Simulation summary

Q: What does scalar-relativistic LDA give for a free pair of neutral silicon and cesium atoms (classical trajectories on the repulsive branch of the lowest potential curve found, at the stated c.m. energy) (remark: not checked against measurements)?
A: The momentum-transfer cross section at 100 eV is 4.64 Å², the momentum-transfer cross section at 300 eV is 2.62 Å², the momentum-transfer cross section at 1000 eV is 1.29 Å² and the momentum-transfer cross section at 3000 eV is 0.606 Å².

Q: What does vdW-DF2 give for AlMeCl2 adsorbed on Ir(111), with a quarter layer of O in fcc hollows (2×2) (coverage 0.98 per nm², intact) (remark: not checked against measurements; counts from the monomer, though the vapour can be largely dimers; at best metastable, as a reacted form is lower in r2SCAN+rVV10)?
A: The binding energy to the surface (negative if bound) is -1.57 eV.

Task: estimate the hybrid DFT (HSE06) result for O_i in an amorphous-Al₂O₃ stack bounded by Mo(110) electrodes, with 6.2 more O atoms per nm² (N = 8.9×10¹³ cm⁻², inside the electrode at 3.3 Å from interface 1) (remark: one site in one model; not checked against measurements).
Answer: defect formation energy for electrons exchanged with the electrode Fermi level, with respect to O₂ molecules -0.69 eV

Q: What does hybrid DFT (HSE06) give for wurtzite GaN co-doped with Mg (25% of cation sites) and W (8.33% of cation sites) (fully relaxed, single Ga₃₂Mg₁₂W₄N₄₈ SQS, single domain) (remark: the same calculation in r2SCAN+rVV10 missed its lab check)?
A: The piezoelectric strain constant d33 is 4.6 pm/V, the piezoelectric strain constant d31 is -1.9 pm/V, the piezoelectric strain constant d15 is -2.9 pm/V and the thin-film piezoelectric coefficient d33,f along c, substrate-clamped is 3.34 pm/V.

Task: estimate the rev-vdW-DF2 result for Ta(NH)F₅* dissociation into TaF₅* + NH* on the nitrogen-terminated (10-11) surface of ε-TaN (remark: this method missed its lab check; the barrier may be far too high, as the path may not begin at the reactant's lowest pose).
Answer: barrier height from the adsorbed reactant to the transition state 0.67 eV

Task: estimate the hybrid DFT (HSE06) result for molecular O₂ at an interstitial site in a-In-Zn-O (In:Zn atomic ratio 1:5) (void-adjacent site where it sits as triplet O₂ in charge state 0, one O not bonded to any metal, the other bonded to Zn at 2.34 Å) (remark: a learned potential made the glass; not checked against measurements, and a related check on crystals missed; one site in one model; includes a lasting rearrangement of the glass).
Answer: correlation energy U including structural relaxation 1.53 eV

Task: estimate the r²SCAN with half a core hole result for an O atom (neighbours Zn at 1.95 Å (which has 4 O), Zn at 1.95 Å (4 O), Zn at 2.02 Å (4 O), Zn at 2.04 Å (4 O); 3.45 Å from the defect) at an O vacancy (charge 0; the missing O was bonded to 1 In, 1 Ga and 1 Zn; nearest metals Zn at 1.4 Å, Ga at 1.7 Å, In at 1.9 Å, Zn at 2.8 Å and Zn at 3.4 Å) in a-InGaZnO₄ (low density, 5.53 g/cc) (1 eV line broadening, absolute energy scale set by the measured peak of ZnO) (remark: such values missed their lab check; a learned potential made the glass).
Answer: photon energy at which the O K-edge absorption cross section first reaches 0.25 Mb 532.03 eV, centre of gravity of the oxygen K-edge X-ray absorption spectrum over 528–548 eV 538.88 eV, 1st peak energy in O K-XANES (of 4 peaks) 534.3 eV, absorption peak position E_peak at the O K edge (peak 2 of 4) 536.5 eV, oxygen K-edge NEXAFS peak position (3rd peak out of 4) 539.0 eV and photon energy of the 4th of 4 absorption maxima at the oxygen K edge 544.1 eV

Task: estimate the rev-vdW-DF2 result for the reaction Rh(C2H4)2(Cp)* + O* → Rh(C2H4)2* + cyclo[CH(O)CHCHCHCH]* on Rh(111) (remark: this method missed its lab check; the barrier may be too low, as DFT didn't follow the whole path; a lower minimum lies just before the saddle; only an estimate, as no saddle converged).
Answer: Ea relative to separately adsorbed reactants 0.63 eV

Q: What does ωB97X-D3(BJ) give for gaseous LaCl3(C2H4)⁻ (doublet, anion of: trichloro(ethylene)lanthanum)?
A: The maximum Hirshfeld Nα − Nβ on one Cl atom is 0.02 and the Hirshfeld spin population on the ethylene ligand is 0.71.

Q: What does DFT (r2SCAN) give for HfO₂ (polar orthorhombic Pca2₁) doped with Mg on 3.12% of the cation sublattice and charge-balanced by vacancies on 1.56% of O sites (biaxially strained (-1%) (111) film, one Hf₃₁MgO₆₃ special quasi-random supercell, monodomain state, direction 1 the long axis and direction 3 the polar axis, with P measured from fluorite) (remark: not checked against measurements)?
A: The elastic constant C11 is 398 GPa, the elastic constant C22 is 411 GPa, the elastic constant C33 is 409 GPa, the elastic constant C23 is 136 GPa, the elastic constant C13 is 120 GPa and the elastic constant C12 is 154 GPa.

Q: What does rev-vdW-DF2 give for CH₃O on Al/Ir-terminated IrAl(110)?
A: The d(O_ads–Al_surf), shortest is 2.00 angstrom, the d(O_ads–Ir_surf), shortest is 2.27 angstrom, the C–H bond length in the adsorbate is 1.10 angstrom and the C–O bond length in the adsorbate is 1.45 angstrom.

Q: What does DFT (r2SCAN) give for a Ga atom (bonded to 4 O; to 5 O without the defect; 2.08 Å from the defect) at an O vacancy holding one H (charge -1; as H on metal; the missing O was bonded to 3 Ga; nearest metals Ga at 1.6 Å, In at 1.8 Å, Ga at 2.1 Å, Ga at 3.1 Å and Ga at 3.4 Å) in amorphous In-Ga oxide (In:Ga = 1:5) (remark: not checked against measurements; a learned potential made the glass; metals trap two of the electrons, and in HSE06 such forms are almost never as stable as charge +1; without the cell's charged background, about 0.2 eV higher per unit of positive charge; with the core hole its sign may differ)?
A: The initial-state Ga 1s core-level binding energy shift relative to the Ga average in the defect-free film is 0.64 eV and the initial-state contribution to the Ga 1s binding energy shift, referenced to the same atom with no defect present is 0.16 eV.